Calculated properties

SevenNet-0 (machine-learned potential) predicts that Ba$_3$ZnP$_2$S (P4/mmm) has a V/N of 34 Å^3/atom.
HSE06+D3(BJ)-ATM gives rocksalt InN (Fm$\bar{3}$m) a computed largest spacing between adjacent energy levels near the Fermi level of 1.023 eV and a computed HOMO-LUMO gap of 1.023 eV. Measurements on InN (phase not stated) find a band gap of 0.7 eV (298 K, low doping, approximate).